DFT results

wolframite-type TaGaO4, p-type conduction
functional: r²SCAN + spin-orbit coupling
Seebeck coefficient at 300 K (doping 1e+18 per cm³): 762 μV/K
Seebeck coefficient at 300 K (doping 1e+19 per cm³): 564 μV/K
Seebeck coefficient at 300 K (doping 1e+20 per cm³): 368 μV/K
Seebeck coefficient at 300 K (doping 1e+21 per cm³): 186 μV/K

wurtz-stannite CdCu2SiSe4, evaluated at temperature T = 300 K
functional: r²SCAN
frequency below which heat is carried in 100 nm grains (50%): 34 cm-1
frequency below which heat is carried in 100 nm grains (90%): 76 cm-1

BiYSe3 (P21/m), electrons in the conduction band
functional: HSE06 + spin-orbit coupling
highest power factor over relaxation time (300 K): 3.7 ×10¹⁰ W/(m K² s)
highest power factor over relaxation time (600 K): 10 ×10¹⁰ W/(m K² s)
highest power factor over relaxation time (900 K): 15 ×10¹⁰ W/(m K² s)

Th3P4-type Th3Sb4, electrons in the conduction band
functional: r²SCAN + spin-orbit coupling
remark: The undoped crystal's own electrons and holes change the coefficient by 10 μV/K or more up to 10¹⁹ per cm³ at 300 K, up to 10²⁰ at 600 K and up to 10²⁰ at 900 K, and the second set's often at heavier doping and lower temperature too. Those values, of which some even have their sign reversed, hang on the gap, and on giving electrons and holes the same relaxation time. r2SCAN usually makes a gap too narrow. HSE06 gives these bands a gap of 0.07 eV
highest power factor over relaxation time (with a coefficient of at least 100 microvolt per K, 600 K): 9.6 ×10¹⁰ W/(m K² s)